First-principles data

the first activated complex formed as HCl splits the titanium–oxygen bond of TiF3-OTi(OH)3 (a cluster mimicking TiO2) in aqueous solution (3 further explicit waters, etchant at 1 mol/L, its parts already together, a path on which the metal first binds the new group; at this point: Ti-Cl forms) was studied in ωB97M-V/SMD//B3LYP-D4, where its WBI of the Ti–O bond to the leaving group equals 0.93 and its bond order (Wiberg) of the nascent Ti–Cl bond equals 0.15.